DFT results

We ran HSE12+SOC on a (001)-oriented intermetallic YAl surface (space group Cmcm) (thickness t = 6.6 Å) and found that its N(E) within ~0.2 eV of EF is 0.462 states/eV per atom.